Formula & Symmetry & Case & experimental value & Theory & Computed band gap [eV] \\
\hline
Cd2Zn4S3Se3 & P3m1 & - & - & HSE12s & 1.85 \\
orthorhombic Ru1 Sb1 & Pnma & +1.6% isotropic strain within the (010) plane & unstrained Ru1 Sb1 (Pnma): band gap = 0 eV (a metal, no gap) & PBEsol & 0.00 \\